HSE06 ΔSCF on r2SCAN+rVV10 geometries gives a Hf atom (in C2H6HfN; bonded to N, and to 4 O of the surface) of the adsorbed product of the step O-H* + (O)2Hf(NMe2)2* → (O)3Hf(NMe2)* + HNMe2 (earlier: Hf(NMe2)4 binds at O-H and loses NMe2 as HNMe2, then the grafted group loses NMe2 as HNMe2 to another O-H) on hydroxylated monoclinic HfO2(001), with 7.6 bridging OH per nm² (coverage 0.95 per nm²) (remark: its lab check passed, but had no case like this; its calibration, in a metal, may not carry over; the product may have lower forms; less sure for a transition metal in a compound) a Hf 4f7/2 core-level binding energy (CLBE, from the surface's pre-adsorption vacuum level, aligned to one measured peak) of 20.42 eV.